Simulation summary

When a Ga atom (bonded to 4 O; to 5 O without the defect; 2.37 Å from the defect) at an O vacancy (charge +2; the missing O was bonded to 4 Ga; nearest metals Ga at 2.1 Å, Ga at 2.1 Å, Ga at 2.3 Å, Ga at 2.4 Å and Ga at 3.1 Å) in a-Ga₂O₃ is calculated with HSE06 on r2SCAN geometries (remark: such values missed their lab check; a learned potential made the glass), the nuclear quadrupole coupling constant C_Q of ⁷¹Ga is -11.7 MHz. We ran DFT (r2SCAN) on interstitial B in AuAl2 (Fm-3m) (another low site, B next to 1 Au and 4 Al, 1.40 Å from the nearest ideal Au site) and found that its d_min(B-Au) is 2.05 Å and its d_min(B-Al) is 2.17 Å.